- CHCHCCHCH* → CHCHCCHC* + H* on the Al-terminated NiAl(100) surface: r2SCAN+rVV10//rev-vdW-DF2 (remark: not checked against measurements) ΔrE for separately adsorbed species 0.98 eV
- Cl/Ge(001)-(2×1), Cl-covered everywhere but the reaction site, reaction Ga(CH3)3(g) → Ga(CH3)2* + CH3* (dissociative adsorption) at the two atoms of one dimer (bare Ge and bare Ge), 2.56 nm² cell: r2SCAN+rVV10 (remark: not checked against measurements) reaction energy ΔE, separated reactants → product -2.57 eV
- vitreous WO3, reaction W-O + NH3 → W-NH2 + H-O of one molecule with one W-O bond, lowest found in a search over such bonds: rev-vdW-DF2 on r2SCAN+rVV10 geometries (remark: the same calculation in r2SCAN+rVV10 missed its lab check on reaction energies; a learned potential made the glass; its cells are open ones, with large voids; the search is unsure in glasses with a metal) ΔEr with respect to the isolated gas molecule and the empty glass host (exothermic if < 0) -0.63 eV
- clean InAs(111)B-2×2, reaction Ga(C2H5)3(g) → Ga(C2H5)2* + C2H5* (dissociative adsorption) at two atoms of one trimer (bare As and bare As), 1.92 nm² cell: ωB97M-V//r2SCAN+rVV10 (remark: not checked against measurements; other bonds change too) reaction energy ΔE, separated reactants → product -0.21 eV